First-principles data

* amorphous InGaZnO4 (cooled at 270 K/ps), Zn atom (bonded to 4 O; 3.61 Å from the defect) at interstitial H (charge +1; as a hydroxyl; nearest metals Zn at 2.4 Å, Zn at 2.5 Å, Ga at 2.6 Å, In at 2.8 Å and Zn at 2.8 Å): r2SCAN (remark: such values missed their lab check; a learned potential made the glass; includes a lasting rearrangement of the glass) QCC C_Q for Zn-67 15.4 MHz, EFG asymmetry parameter η 0.67